{"compound": "amorphous-phase InGaZnO4", "system": "O atom (of a hydroxyl; neighbours In at 2.18 Å (which has 5 O), In at 2.23 Å (6 O), In at 2.52 Å (6 O); H at 0.970 Å; 0.97 Å from the defect) at interstitial H (charge +1; as a hydroxyl; nearest metals In at 2.6 Å, In at 2.6 Å, In at 2.8 Å, Ga at 3.3 Å and In at 3.3 Å)", "method": "r2SCAN meta-GGA", "remark": "such values missed their lab check; a learned potential made the glass", "quadrupole coupling C_Q of ¹⁷O [MHz]": -6.61, "field-gradient asymmetry η": 0.69}